First-principles data

[PBE] Na₃WN₃ in Cc, no. 9, +1.5% biaxial strain parallel to (010): E_strain = 1.713 meV per atom, avg. in-plane stress (+ = tension) = 1.157 GPa
[PBE] CuInSTe in I2₁2₁2₁, no. 24, shear strain of +3.6% between the [100] and [010] directions: E_strain = 3.316 meV per atom, shearing stress = 1.129 GPa
[SevenNet-l3i5 (machine-learned potential)] TiMnGa2 in Cmmm, +2.25% biaxial strain in the (001) plane, other dimensions held: E_strain = 8.169 meV per atom, avg. in-plane stress (+ = tension) = 3.721 GPa
[MACE-MPA-0+D3(BJ) (machine-learned potential)] Cu₂CdSnO₄ in C2/m, no. 12, +1% biaxial strain parallel to (001): E_strain = 1.720 meV per atom, avg. in-plane stress (+ = tension) = 1.916 GPa
[SevenNet-l3i5+D3(BJ) (machine-learned potential)] CaCl2 in Fm-3m, +3% biaxial strain in the (001) plane: E_strain = 13.92 meV per atom, avg. in-plane stress (+ = tension) = 2.862 GPa
[PBEsol] sodium iron arsenide (NaFeAs) in P4/nmm, no. 129, -2.4% biaxial strain parallel to (001): E_strain = 8.631 meV per atom, avg. in-plane stress (+ = tension) = -3.386 GPa
[PET-OMAD-S (machine-learned potential)] BaSnO₂ in P4mm, no. 99, -2.25% biaxial strain parallel to (001): E_strain = 7.183 meV per atom, avg. in-plane stress (+ = tension) = -1.424 GPa
[LDA] zinc-blende gallium arsenide in F-43m, no. 216, -1% biaxial strain parallel to (001): E_strain = 1.761 meV per atom, avg. in-plane stress (+ = tension) = -1.277 GPa